DFT results

- hydroxyl-covered monoclinic HfO2(-111) with OH densities of 2.3 nm⁻² (terminal) and 2.3 nm⁻² (bridging), C atom (in C7H11NZr; bonded to H, 2 C and Zr; one of 5 alike) of the adsorbed product of the step O-H* + O-Zr(C5H5)(NMe2)2* → (O)2Zr(C5H5)(NMe2)* + HNMe2 (earlier: ZrCp(NMe2)3 binds at O-H and loses NMe2 as HNMe2), coverage 0.76 per nm²: r2SCAN ΔSCF on r2SCAN+rVV10 geometries (remark: not checked against measurements; the product may have lower forms) C 1s core-level shift (CLS) vs. C bonded to H, 2 C and Zr in gas-phase ZrCp(NMe2)3 -0.45 eV, initial-state part of the C 1s shift (relative to C bonded to H, 2 C and Zr in gaseous ZrCp(NMe2)3) 0.42 eV, final-state (screening) part of the C 1s shift (relative to C bonded to H, 2 C and Zr in gaseous ZrCp(NMe2)3) -0.87 eV
- Cl/Ir(100) with 0.9 Cl atoms nm⁻² adsorbed on the originally clean surface, reaction 1/2 Cl2(g) → Cl(surface), 1.18 nm² cell: rev-vdW-DF2//r2SCAN+rVV10 (remark: r2SCAN+rVV10 missed its lab check) cumulative average reaction energy up to this coverage, starting from zero -2.07 eV
- monoclinic zirconium dioxide (No. 14), H replacing O, threefold O site, charge -1, no free-carrier scattering, 1e20 defects/cm³, averaged over directions: HSE06 (partly with r2SCAN force constants) + T-matrix and Boltzmann transport (remark: the same calculation in r2SCAN missed its lab check on dopants that give free carriers; the defect's scattering is probably a little low; the change in the bonds probably reaches beyond the atoms calculated; the host's anharmonic force constants fit less well than usual) drop in κ_lat at T = 300 K 14 %, 300 K thermal resistivity rise due to defects 16 m K/kW
- Rh(chd)* + O* → Rh(cyclo[CH2CHCHCHCHCH])* + OH* on Rh(100), chd: 1,3-cyclohexadiene: optB88-vdW//rev-vdW-DF2 (remark: the same calculation in rev-vdW-DF2 missed its lab check; a lower path, on which other bonds change too, may exist) activation energy Ea (reference: reactants adsorbed separately) 1.00 eV
- α-AlF3(01-12) at the hexacoordinated surface site, reaction AlH* + F* + H2(g) → AlH2* + HF(g) at a top Al atom (originally bonded to 6 F), 1.92 nm² cell: rev-vdW-DF2//r2SCAN+rVV10 (remark: not checked against measurements) ΔE_rxn for the ligand-uptake step 2.13 eV
- α-aluminum oxide, P interstitial, charge -1, no free-carrier scattering, 1e20 defects/cm³: HSE06 (partly with r2SCAN force constants) + T-matrix and Boltzmann transport (remark: the same calculation in r2SCAN missed its lab check on dopants that give free carriers; the defect's scattering is probably a little low) average inverse relaxation time for phonon-defect scattering at 2 THz (force-constant change ΔK only) 4.6 ns⁻¹, average inverse relaxation time for phonon-defect scattering at 3 THz (force-constant change ΔK only) 33 ns⁻¹, average inverse relaxation time for phonon-defect scattering at 4 THz (force-constant change ΔK only) 260 ns⁻¹, average inverse relaxation time for phonon-defect scattering at 6 THz (force-constant change ΔK only) 300 ns⁻¹, average inverse relaxation time for phonon-defect scattering at 8 THz (force-constant change ΔK only) 250 ns⁻¹, average inverse relaxation time for phonon-defect scattering at 12 THz (force-constant change ΔK only) 270 ns⁻¹
- β-Si3N4(0001) with 6.0 NH2/nm² and 6.0 NH/nm², band of the bend of NH bonded to Ru and Si (mixed with the bend of NH bonded to two Si; rock of CH2 bonded to two C; the lower in wavenumber of 2 such; one mode per cell) at the reacting site after the step N-H* + Ru(EtCp)(dmpd) → N-Ru(EtCp)* + Hdmpd (dmpd = 2,4-dimethylpentadienyl), 1.5 nm² cell: r2SCAN+rVV10 (remark: such values missed their lab check in r2SCAN+rVV10; the product may have lower forms) vibrational frequency in the harmonic approximation 777 cm-1
- bare Co(0001), ordered monolayer of the alkyne C12H5F17 (R-C≡CH → RCC* + ½ H2, R = 1H,1H,2H,2H-perfluorodecyl): BEEF-vdW on rev-vdW-DF2 geometries (remark: this kind of calculation missed its lab check) energetically most favorable coverage on a per-molecule basis (out of 2.72, 3.17 and 3.81) 2.72 molecules/nm²
- substitutional vanadium on an tantalum site in a-Ir45Ta55, mean over sites: r2SCAN meta-GGA (remark: not checked against measurements; a learned potential made the glass; only 2 sites gave a value; sites were chosen for an easy hop of the host's atom) impurity–vacancy binding energy with a neighboring V_Ta (positive values mean attraction) -0.61 eV, hopping barrier to a neighbouring vacant Ta site 0.61 eV
- COOH adsorbed on Mo(110) precovered with 2.3 (EtCp) per nm², 1.75 nm² cell: rev-vdW-DF2 (remark: this method missed its lab check on clean surfaces; the clean surface's cell may differ in width) adsorption energy difference from the bare surface (positive if weaker) 0.29 eV
- α-cristobalite SiO2(101) with 4.9 NH2 per nm², etch step (*O)SiF3 + H2O(g) → *OH + SiF3(OH)(g) (H2O breaking the last Si-O back bond; once the site has reacted with 2 HF), 1.63 nm² cell: HSE06-D3(BJ)//r2SCAN+rVV10 (remark: not checked against measurements; the surface is metastable, as it has a lower form) ΔE_ads prior to reaction (< 0 when bound) -0.50 eV, reaction energy from separated reactants to separated products 0.56 eV, energy of the separated products relative to the separated reactants for the best site found 0.33 eV, energy of reaction from infinitely separated reactants to surface-bound products prior to desorption -0.27 eV
- a-Ga-Zn-O (cation ratio Ga:Zn = 2:1), O atom (bonded to 2 Ga and 1 Zn at 1.84 to 2.14 Å), defect-free, quenched sample 5: r2SCAN with semicore states (remark: such values missed their lab check; a learned potential made the glass) C_Q(¹⁷O) 4.48 MHz